PET-MAD-S 1.6 (machine-learned potential) predicts that tetragonal WPt$_{2}$In (#123) has an energy of formation of -0.3 eV per atom.
LDA predicts that orthorhombic Ga$_{3}$AlAsSb$_{3}$ (#25) has an energy of formation of -0.2 eV per atom.
r2SCAN+D3(BJ) gives monoclinic V$_{4}$C$_{2}$AsP$_{3}$ (#6) an energy of formation of -0.5 eV per atom.
GGA-PBEsol gives tetragonal InGa$_{2}$Sn (#123) an energy of formation of 0.0 eV per atom.
SevenNet-0 (machine-learned potential) predicts that trigonal Ti$_{2}$CO (#164) has an energy of formation of -1.7 eV per atom.
MS2 gives hexagonal TaTi$_{2}$AlB$_{8}$ (#191) (remark: doubtful: it includes the strain energy of another functional's geometry) an energy of formation of -0.7 eV per atom.
r2SCAN+rVV10 predicts that monoclinic Cs$_{2}$BaZn$_{2}$Se$_{3}$S (#8) has an energy of formation of -1.4 eV per atom.
PET-OMat-S (machine-learned potential) gives tetragonal PtAl$_{4}$Ge (#123) an energy of formation of -0.5 eV per atom.
PBEsol+D3(BJ) predicts that tetragonal Ag$_{2}$SbAlSe$_{4}$ (#82) has an energy of formation of -0.1 eV per atom.
r²SCAN gives rhombohedral ZnAl$_{2}$TiO$_{6}$ (#146) an energy of formation of -2.9 eV per atom.
SOGGA gives Ti6TaAlC4 (P-6m2) an energy of formation of -0.7 eV per atom.
vdW-DF3-opt2 gives trigonal CaInGeH (#156) an energy of formation of -0.3 eV per atom.
PET-OMat-S (machine-learned potential) predicts that cubic ZrAgCu$_{4}$ (#216) has an energy of formation of -0.2 eV per atom.
TM gives triclinic Au$_{2}$InGaTe$_{4}$ (#1) (remark: doubtful: it includes the strain energy of another functional's geometry) an energy of formation of -0.1 eV per atom.
r2SCAN+D3(BJ) predicts that monoclinic AlGaSeS (#6) has an energy of formation of -0.9 eV per atom.
r²SCAN gives cubic Ag$_{4}$I$_{3}$Cl (#221) an energy of formation of -0.4 eV per atom.